{"compound": "H at the Σ11 (332)[1-10] symmetric tilt grain boundary in bcc Mo", "system": "interstitial, 4.3 solute atoms per nm²", "method": "r²SCAN + Landauer transport", "remark": "this method missed its lab check on pure metals' clean boundaries; may not be converged", "impurity-induced excess boundary resistance (resistance × area) [fΩ m²]": -0.010, "specific resistance [fΩ m²]": 0.904, "electron reflection coefficient R (mean) [%]": 52.1, "G/A (Landauer) [×10¹⁵ S/m²]": 0.5763}